According to DFT-r2SCAN, Li2AgSn (space group Fm-3m) has a DOS near EF (about ±0.2 eV) of 0.279 states/eV per atom, a mean magnitude of the group velocity on the Fermi surface of 10.94 10⁵ m/s, a VRH shear modulus G of 17.56 GPa, an aggregate Young's modulus Y (VRH) of 46.43 GPa, a c11 of 47.64 GPa and a c12 of 41.48 GPa. According to DFT-PBEsol, purple plague (AuAl2) has a DOS near EF (about ±0.2 eV) of 0.303 states/eV per atom, a mean magnitude of the group velocity on the Fermi surface of 10.98 10⁵ m/s, a VRH shear modulus G of 41.51 GPa, an aggregate Young's modulus Y (VRH) of 111.2 GPa, a c11 of 154.1 GPa and a c12 of 95.63 GPa. According to r2SCAN+D3(BJ), Ca2P (space group R-3m) (-1.5% biaxial strain in the (0001) plane, other dimensions held) has a DOS near EF (about ±0.2 eV) of 0.488 states/eV per atom, a mean magnitude of the group velocity on the Fermi surface of 3.605 10⁵ m/s, an E(ε) − E(0) of 4.225 meV per atom and a mean in-plane stress (negative in compression) of -1.280 GPa. At the DFT (LDA) level, body-centered cubic Nb shows a DOS near EF (about ±0.2 eV) of 1.474 states/eV per atom and a mean magnitude of the group velocity on the Fermi surface of 5.739 10⁵ m/s. At the DFT (LDA) level, TiNbMo2 (space group C2/m, monoclinic) shows a DOS near EF (about ±0.2 eV) of 1.088 states/eV per atom and a mean magnitude of the group velocity on the Fermi surface of 4.595 10⁵ m/s. According to optB88-vdW, Ta2AsP (space group Imm2, orthorhombic) has a DOS near EF (about ±0.2 eV) of 0.135 states/eV per atom. At the DFT-PBEsol level, Sn2GeSi7 (space group R3m, rhombohedral) shows a DOS near EF (about ±0.2 eV) of 0.093 states/eV per atom. At the DFT (LDA) level, a 2D slab of ReSTe shows a DOS near EF (about ±0.2 eV) of 0.737 states/eV per atom.